{"compound": "HgZnSe2", "space_group": "P63mc", "system": "(10-10) surface, 3.6 Å film", "method": "PET-MAD-S 1.6 (machine-learned potential)", "surface energy [J/m²]": 0.2}
{"compound": "Cu3In2AlO6", "space_group": "C2/m", "system": "(100) surface, 7.0 Å film", "method": "GGA-PBEsol", "surface energy [J/m²]": 1.8}
{"compound": "TiVSi4", "space_group": "F222", "system": "(110) surface, 4.1 Å film", "method": "DFT-LDA", "remark": "doubtful: it includes the strain energy of another functional's geometry", "surface energy [J/m²]": 2.5}
{"compound": "InGa2AsSb2", "space_group": "P3m1", "system": "(11-20) surface, 4.3 Å film", "method": "GGA-PBEsol", "surface energy [J/m²]": 0.5}
{"compound": "orthorhombic PtPdGeSi", "space_group": "Pmc21", "system": "(010) surface plane, thickness t = 6.1 Å", "method": "GGA-PBEsol", "surface energy [J/m²]": 1.8}
{"compound": "cubic TlBi", "space_group": "F-43m", "system": "(110) surface plane, thickness t = 19.4 Å", "method": "PET-OMat-S (machine-learned potential)", "remark": "doubtful: the cells may differ in a second way, such as a distortion that only some of them made, so their differences needn't come from the stated change", "surface energy [J/m²]": 0.2}
{"compound": "rhombohedral Au2In3Sn", "space_group": "R3m", "system": "(11-20) surface plane, thickness t = 4.6 Å", "method": "PET-OMAD-S (machine-learned potential)", "surface energy [J/m²]": 0.6}
{"compound": "tetragonal ordered Ba0.5Sr0.5O", "space_group": "P4/mmm", "system": "(110) surface plane, thickness t = 10.7 Å", "method": "PW91", "remark": "doubtful: it includes the strain energy of another functional's geometry", "surface energy [J/m²]": 0.3}
{"compound": "WC-type niobium mononitride", "space_group": "P-6m2", "system": "(11-20) surface plane, thickness t = 5.9 Å", "method": "SevenNet-0 (machine-learned potential)", "surface energy [J/m²]": 2.1}
{"compound": "monoclinic LiPbOI", "space_group": "C2/m", "system": "(010) surface plane, thickness t = 4.1 Å", "method": "r2SCAN+rVV10", "remark": "doubtful: it includes the strain energy of another functional's geometry", "surface energy [J/m²]": 0.3}
{"compound": "hexagonal rhenium diboride", "system": "(10-10) surface plane, thickness t = 7.6 Å", "method": "PET-OMat-S (machine-learned potential)", "surface energy [J/m²]": 3.1}
{"compound": "rhombohedral MgAl4", "space_group": "R-3m", "system": "(10-11) surface plane, thickness t = 5.0 Å", "method": "DFT-LDA", "remark": "doubtful: it includes the strain energy of another functional's geometry", "surface energy [J/m²]": 1.0}
{"compound": "orthorhombic cadmium antimonide (CdSb)", "space_group": "Pbca", "system": "(010) surface plane, thickness t = 12.2 Å", "method": "PET-MAD-S 1.6 (machine-learned potential)", "surface energy [J/m²]": 0.4}
{"compound": "tetragonal PdAu2", "space_group": "I4/mmm", "system": "(001) surface plane, thickness t = 6.0 Å", "method": "GGA-PBEsol", "surface energy [J/m²]": 1.3}
{"compound": "2H-copper(I) aluminate", "space_group": "P63/mmc", "system": "(11-20) surface plane, thickness t = 7.2 Å", "method": "MACE-MPA-0 (machine-learned potential)", "surface energy [J/m²]": 1.3}
{"compound": "NbIrSi", "space_group": "Pnma", "system": "(001) surface, 14.5 Å film", "method": "GGA-PBEsol", "surface energy [J/m²]": 3.1}